Calculations on Li2TlRhF6 in No. 15 with DFT (r2SCAN) yield a distance between the nearest lithium and fluorine atoms of 1.83 Å, a distance between the nearest rhodium and fluorine atoms of 1.97 Å and a distance between the nearest thallium and fluorine atoms of 2.63 Å. With r²SCAN+rVV10, we obtain for Ba4BiOTe in No. 63 a distance between the nearest barium and oxygen atoms of 2.59 Å, a distance between the nearest barium and bismuth atoms of 3.44 Å and a distance between the nearest barium and tellurium atoms of 3.67 Å. With r²SCAN+U, we obtain for MgMn5Ti(PO4)6 in P1 a distance between the nearest phosphorus and oxygen atoms of 1.50 Å, a distance between the nearest titanium and oxygen atoms of 1.85 Å, a distance between the nearest manganese and oxygen atoms of 1.88 Å and a distance between the nearest magnesium and oxygen atoms of 2.00 Å. Calculations on Cs2PbTeSe in No. 11 with r²SCAN+rVV10 yield a distance between the nearest lead and selenium atoms of 2.67 Å, a distance between the nearest lead and tellurium atoms of 3.12 Å and a distance between the nearest cesium and selenium atoms of 3.50 Å. Calculations on BaLaAlS4 in No. 11 with r²SCAN+rVV10 yield a distance between the nearest aluminum and sulfur atoms of 2.23 Å, a distance between the nearest lanthanum and sulfur atoms of 2.91 Å and a distance between the nearest barium and sulfur atoms of 3.11 Å. Calculations on HfAgAuZn in F-43m with DFT (r2SCAN) yield a distance between the nearest silver and zinc atoms of 2.82 Å and a distance between the nearest hafnium and gold atoms of 2.82 Å. With r²SCAN+U, we obtain for Cu3SnBr2F6 in C2/m a distance between the nearest copper and fluorine atoms of 1.92 Å, a distance between the nearest tin and fluorine atoms of 1.93 Å and a distance between the nearest copper and bromine atoms of 2.30 Å. Calculations on CrCuAu6 in No. 123 with DFT (r2SCAN) yield a closest Au–Au contact distance of 2.83 Å, a distance between the nearest copper and gold atoms of 2.83 Å and a distance between the nearest chromium and gold atoms of 2.88 Å. With DFT (r2SCAN), we obtain for TiCuZn11 in C2/m a distance between the nearest copper and zinc atoms of 2.48 Å, a closest Zn–Zn contact distance of 2.50 Å and a distance between the nearest titanium and zinc atoms of 2.97 Å. With r²SCAN+rVV10, we obtain for HfZr3Bi4 in No. 59 a distance between the nearest hafnium and bismuth atoms of 3.00 Å and a distance between the nearest zirconium and bismuth atoms of 3.00 Å. Calculations on VRh6Ge in No. 123 with DFT (r2SCAN) yield a closest Rh–Rh contact distance of 2.64 Å, a distance between the nearest vanadium and rhodium atoms of 2.65 Å and a distance between the nearest rhodium and germanium atoms of 2.69 Å. With r²SCAN+rVV10, we obtain for Cs3KSb2O5 in No. 8 a distance between the nearest antimony and oxygen atoms of 1.91 Å, a distance between the nearest potassium and oxygen atoms of 2.65 Å and a distance between the nearest cesium and oxygen atoms of 3.07 Å. With DFT (r2SCAN), we obtain for BaPt2GeSi in P4/nmm a distance between the nearest platinum and silicon atoms of 2.52 Å, a distance between the nearest platinum and germanium atoms of 2.61 Å and a distance between the nearest barium and germanium atoms of 3.34 Å. With DFT (r2SCAN), we obtain for HfTi2NiPd3As4 in Pm a distance between the nearest nickel and arsenic atoms of 2.36 Å, a distance between the nearest palladium and arsenic atoms of 2.42 Å, a distance between the nearest titanium and arsenic atoms of 2.60 Å and a distance between the nearest hafnium and arsenic atoms of 2.62 Å. Calculations on Sr2Pd4Zn3Al in P-4m2 with DFT (r2SCAN) yield a distance between the nearest palladium and aluminum atoms of 2.54 Å, a distance between the nearest palladium and zinc atoms of 2.54 Å and a distance between the nearest strontium and zinc atoms of 3.28 Å. Calculations on Ti6AgIn5 in No. 65 with DFT (r2SCAN) yield a distance between the nearest silver and indium atoms of 2.90 Å, a distance between the nearest titanium and indium atoms of 2.95 Å, a closest Ti–Ti contact distance of 2.95 Å and a closest In–In contact distance of 2.96 Å.